Crystal & Space group & System & Theory & Remark & Isotropic ³³S hyperfine coupling a [MHz] & Axial ³³S hyperfine coupling b (A∥ = a + 2b) [MHz] \\
\hline
monoclinic hafnium dioxide & P2$_{1}$/c & Nb$_\text{Hf}$–S$_\text{O}$ complex, charge -1, spin 1, on the O site with 3 Hf at a mean 2.08 Å, about C1 symmetry, nucleus: S with 1 Nb at 2.34 Å, 3 Hf at 2.37 to 3.06 Å and 1 O at 2.69 Å, part of the defect, 2.34 Å from the atom with the most spin & PBEsol on HSE06 geometries & the isotropic part lacks core polarization & -4.21 & -0.81 \\